Calculations on Y4Sb3Bi (space group P2/c) with LDA (remark: doubtful: it includes the strain energy of another functional's geometry) yield an energy relative to the I4/mmm order of -1.466 meV/atom.
With PBEsol, we obtain for PbCdSn2Se4 (space group Cmme) an energy relative to the I4/mmm order of 7.400 meV/atom.
With HSE03, we obtain for Ba4SbTe2I (space group F222) (remark: doubtful: it includes the strain energy of another functional's geometry) an energy relative to the I4/mmm order of 19.66 meV/atom.
With r2SCAN, we obtain for Fe5Co2Ni (space group P4_2/mmc) (remark: doubtful: it includes the strain energy of another functional's geometry) an energy relative to the I4/mmm order of -3.445 meV/atom.
Calculations on Zr6MnAu (space group Pmmm) with MACE-MPA-0 (machine-learned potential) yield an energy relative to the I4/mmm order of -12.01 meV/atom.
Calculations on FeIr2Al4 (space group P4_2/mmc) with BLYP (remark: doubtful: it includes the strain energy of another functional's geometry) yield an energy relative to the I4/mmm order of -9.892 meV/atom.
Calculations on Au4Sn2BiSb (space group P2) with r2SCAN (remark: doubtful: it includes the strain energy of another functional's geometry) yield an energy relative to the I4/mmm order of 0.496 meV/atom.
With optPBE-vdW, we obtain for Mg4Pd3Cu (space group Cmmm) (remark: doubtful: it includes the strain energy of another functional's geometry) an energy relative to the I4/mmm order of 0.024 meV/atom.
Calculations on Pt2Ag (space group Cmcm) with r2SCAN (remark: doubtful) yield an energy relative to the I4/mmm order of 12.14 meV/atom.
Calculations on ordered Ta3W0.5Mo0.5 (space group Pmmm) with EAM (force field) yield an energy relative to the I4/mmm order of -0.523 meV/atom.